crystal	system	functional	share of the named motion in the band [%]
hydroxylated α-cristobalite SiO2(101) (single silanols, 4.9 OH/nm²)	band of the rock of CH3 bonded to C (mixed with the C-C stretch of CH3 bonded to C; 2 modes per cell) at the reacting site before the step O-Ru(EtCp)* + N2H4 → O-Ru(NHNH2)* + EtCpH (earlier: Ru(EtCp)(dmpd) binds at O-H and loses dmpd as Hdmpd; dmpd = 2,4-dimethylpentadienyl), 1.6 nm² cell	r2SCAN+rVV10	37